First-principles data

Within HISS, N on As's site with added H near the interface of Al2O3 on As-terminated In0.5Ga0.5As(001) (3.8 Å into the In0.5Ga0.5As from interface 1, the upper As-terminated (001) face of In0.5Ga0.5As against Al2O3) (remark: one site in one model; not checked against measurements) is found to have a binding energy of H relative to a free H atom (positive if bound), charge state 0 before and after binding of 2.76 eV, an Eb vs. free H atom (EF = EV of In0.5Ga0.5As, positive when bound) of 3.60 eV and a H binding energy relative to the gas-phase atom (positive when bound, EF midway between the VBM and CBM of In0.5Ga0.5As) of 3.18 eV.